Simulation summary

LuLi$_2$Cl$_5$ (I4/m, No. 87), under uniaxial strain of -2.25% in the [110] direction; WC; energy difference ΔE with respect to the unstrained lattice: 0.910 meV per atom; axial stress under uniaxial loading (tensile positive): -0.581 GPa
Cd$_2$SeTe (P3m1, No. 156), +1.5% (0001) biaxial strain; DFT-PBE; energy difference ΔE with respect to the unstrained lattice: 2.952 meV per atom; mean in-plane stress σ$_∥$ (positive = tensile): 1.021 GPa
Cu$_2$CaSrSb$_2$ (P$\bar{3}$m1, No. 164), ε = +2% along [0001], all other strain components zero; DFT-PBE; energy difference ΔE with respect to the unstrained lattice: 1.796 meV per atom; axial stress under uniaxial loading (tensile positive): 1.171 GPa
GaCuO$_2$ (R3m, No. 160), under uniaxial strain of +1% in the [1$\bar{1}$00] direction; MACE-MPA-0 (machine-learned potential); energy difference ΔE with respect to the unstrained lattice: 0.355 meV per atom; axial stress under uniaxial loading (tensile positive): 0.908 GPa
HfO2 (P42/nmc), -1.2% biaxial strain in the (001) plane; DFT (LDA); energy difference ΔE with respect to the unstrained lattice: 6.073 meV per atom; mean in-plane stress σ$_∥$ (positive = tensile): -7.984 GPa
BiRu2AsO6 (R3), +1% biaxial strain in the (0001) plane, other dimensions held; DFT-PBEsol; energy difference ΔE with respect to the unstrained lattice: 2.694 meV per atom; mean in-plane stress σ$_∥$ (positive = tensile): 4.076 GPa
GeSiS$_4$ (I$\bar{4}$, No. 82), ε = +3% along [001], all other strain components zero; PET-OMat-S (machine-learned potential); energy difference ΔE with respect to the unstrained lattice: 2.595 meV per atom; axial stress under uniaxial loading (tensile positive): 1.122 GPa
Ga$_3$ScO$_6$ (Cm, No. 8), +3% (001) biaxial strain; PET-OMAD-S (machine-learned potential); energy difference ΔE with respect to the unstrained lattice: 11.47 meV per atom; mean in-plane stress σ$_∥$ (positive = tensile): 5.651 GPa
Cs2Sn2Cl3Br3 (P-4m2), +1.2% uniaxial strain along [100]; DFT (LDA); energy difference ΔE with respect to the unstrained lattice: 0.489 meV per atom; axial stress under uniaxial loading (tensile positive): 0.447 GPa
Ge$_2$N$_2$O (Cmc2$_1$, No. 36), under biaxial strain of +2.4% in the (100) plane, other dimensions fixed; DFT-PBE (remark: doubtful); energy difference ΔE with respect to the unstrained lattice: 9.833 meV per atom
MoRu11 (R32), -0.5% uniaxial strain along [1-100]; PET-OMAD-S (machine-learned potential); energy difference ΔE with respect to the unstrained lattice: 0.477 meV per atom; axial stress under uniaxial loading (tensile positive): -2.305 GPa
vacancy-ordered double perovskite PtK$_2$Br$_6$ (Fm$\bar{3}$m, No. 225), +3% (001) biaxial strain; SevenNet-l3i5 (machine-learned potential); energy difference ΔE with respect to the unstrained lattice: 2.584 meV per atom; mean in-plane stress σ$_∥$ (positive = tensile): 0.387 GPa